Simulation summary

Formula & Case & Method & Remark & Energy of mixing from BiSbTe3 and BiSbSe3 as such sheets [meV/atom] \\
\hline
BiSbTe2Se & sheet & revPBE+D3(BJ) & doubtful: it includes the strain energy of another functional's geometry & 15.32 \\